First-principles data

* BeSiAsP (space group Pmm2): DFT-r2SCAN formation energy -0.35 eV per atom
* HfNb2Te9 (space group P21/m): vdW-DF-cx formation energy -0.44 eV per atom
* Cu2V2O7 (space group Pnma): r²SCAN+U formation energy -1.77 eV per atom
* RbBaP (space group Pbcn): r²SCAN+rVV10 formation energy -0.88 eV per atom
* Rb2LiTaO4 (space group Pca2_1): r²SCANh formation energy -2.49 eV per atom
* CdZn2P2 (space group P-3m1): DFT-r2SCAN formation energy -0.20 eV per atom
* KZr2Ni2BiSb2 (space group P3m1): DFT-r2SCAN formation energy -0.65 eV per atom
* MgNb6O16 (space group Cm): DFT-r2SCAN formation energy -2.89 eV per atom
* MgB2O4 (space group P21): DFT-r2SCAN formation energy -2.71 eV per atom
* rhombohedral Ca3SiO5 (space group R3m): PBE0 formation energy -3.10 eV per atom; vs lab value: formation enthalpy = -700.6 kcal/mol (hatrurite)
* Tl2In4Ga4Te19 (space group P-4): DFT-r2SCAN formation energy -0.34 eV per atom
* Zr11N12 (space group P-3m1): DFT-r2SCAN formation energy -1.90 eV per atom
* spinel CdGa2O4 (space group Fd-3m): DFT-r2SCAN formation energy -1.86 eV per atom; vs lab value: formation enthalpy = -324.1 kcal/mol, or -2.008 eV/atom (298 K)
* KNaTlBi (space group F-43m): r²SCAN+rVV10 formation energy -0.33 eV per atom
* WP (space group P6_3/mmc): DFT-r2SCAN formation energy -0.35 eV per atom
* paramontroseite VO2 (space group Pnma): r²SCAN+U formation energy -2.41 eV per atom; vs lab value: VO2 (alpha, monoclinic, P21/c): formation enthalpy = -717.6 kJ/mol (298 K)
* La4InAl3N8 (space group P3_121): DFT-HSE06 formation energy -1.22 eV per atom
* MgHf5TiNbCo7Sb8 (space group R3m): DFT-r2SCAN formation energy -0.60 eV per atom
* LaCu9Zn4 (space group I4/mcm): DFT-r2SCAN formation energy -0.16 eV per atom
* Mg2SnAs2 (space group P-3m1): r²SCAN+rVV10 formation energy -0.45 eV per atom
* CaCo2Si2 (space group I4/mmm): DFT-PBEsol formation energy -0.68 eV per atom
* Pt4HgZn3 (space group P4/mmm): DFT-r2SCAN formation energy -0.48 eV per atom
* CeFeCo3Cu (space group P-6m2): DFT-r2SCAN formation energy 0.02 eV per atom
* Sc2HfO5 (space group C2/c): DFT-r2SCAN formation energy -3.81 eV per atom
* VRu (space group P4/nmm): DFT-r2SCAN formation energy -0.25 eV per atom
* HgMo2Te4 (space group P-3m1): r²SCAN+rVV10 formation energy -0.24 eV per atom
* Bi2PtTe4 (space group R-3m): r²SCAN+D4 formation energy -0.17 eV per atom
* NaBa2Cu3S5 (space group C2/m): DFT-r2SCAN formation energy -1.20 eV per atom
* Bi8TiF6 (space group Pmmn): DFT-r2SCAN formation energy -1.62 eV per atom
* NaLi3Be2F8 (space group Ima2): DFT-r2SCAN formation energy -3.27 eV per atom
* BaSrTiSnO6 (space group F-43m): PBE0 formation energy -2.77 eV per atom
* Hg2CdS3 (space group C2): DFT-r2SCAN formation energy -0.41 eV per atom